First-principles data

[HSEsol] HgSO4 [Pmn21], (100) surface, 16.4 Å film: ionization potential = 8.73 eV